Computed values

We ran PBEsol+DMFT at 600 K with a fixed double counting, paramagnetic on tetragonal TiCrAs (P4/nmm) (double counting: fixed, kelvin: 600) and found that its E_g (DMFT, paramagnetic) is 0.0 eV, its DMFT mass enhancement is 2.2, its DMFT electronic specific heat coefficient per formula unit is 30.3 mJ/(mol K²), its largest long-time local moment (z component, paramagnetic DMFT) is 1.3 μ_B and its largest unscreened (instantaneous) local moment along one axis within DMFT is 2.41 μ_B.

When quadruple perovskite CaCu3Fe4O12 (Im-3) (double counting: fixed, kelvin: 600) is calculated with PBEsol+DMFT at 600 K with a fixed double counting, paramagnetic, the E_g (DMFT, paramagnetic) is 0.0 eV, the DMFT mass enhancement is 4.1, the DMFT electronic specific heat coefficient per formula unit is 144.3 mJ/(mol K²), the largest long-time local moment (z component, paramagnetic DMFT) is 2.2 μ_B and the largest unscreened (instantaneous) local moment along one axis within DMFT is 2.62 μ_B.

We ran PBEsol+DMFT at 600 K with a fixed double counting, paramagnetic on orthorhombic CoFeVO4 (Imma) (double counting: fixed, kelvin: 600) and found that its E_g (DMFT, paramagnetic) is 0.0 eV, its largest long-time local moment (z component, paramagnetic DMFT) is 3.8 μ_B and its largest unscreened (instantaneous) local moment along one axis within DMFT is 3.90 μ_B.

When tetragonal BaLaMnO4 (I4mm) (double counting: following, kelvin: 600) is calculated with PBEsol+DMFT at 600 K, paramagnetic, the E_g (DMFT, paramagnetic) is 0.6 eV, the largest long-time local moment (z component, paramagnetic DMFT) is 3.9 μ_B and the largest unscreened (instantaneous) local moment along one axis within DMFT is 3.95 μ_B.